Crystal, Case, Method, Remark, Quadrupole coupling C_Q of ¹⁷O [MHz], Field-gradient asymmetry η
amorphous InGaZnO4 (cooled at 3 K/ps), "O atom (bonded to 1 Ga and 2 Zn; 3.26 Å from the defect) at an O vacancy (charge +2; the missing O was bonded to 2 In, 1 Ga and 1 Zn; nearest metals In at 2.4 Å, In at 2.5 Å, Zn at 2.5 Å, Ga at 2.9 Å and Ga at 3.4 Å)", r²SCAN, such values missed their lab check; a learned potential made the glass, 5.10, 0.21